Task: estimate the r2SCAN, for the best-conducting or the mean polarisation result for rhombohedral La4ON2 (space group R-3m, no. 166) (remark: above a zero of ε1 at 2.31 eV that is too damped to count).
Answer: first plasmon energy Ep (best-conducting or mean polarisation) 12.32 eV

Task: estimate the r2SCAN result for orthorhombic MgSnSbAs (space group I2_12_12_1, no. 24).
Answer: ρ 4.55 g/cm3, energy relative to competing phases 63 meV atom⁻¹ and cohesive energy 2.89 eV/atom

Q: What does r2SCAN give for trigonal MgHf2CoNi2Sb2As (space group P3m1, no. 156)?
A: The magnetic moment is 0.00 μB per atom.

Q: What does HSE06 give for hexagonal Ga2Al4O9 (space group P6_3cm, no. 185)?
A: The calculated band-gap energy is 4.62 eV.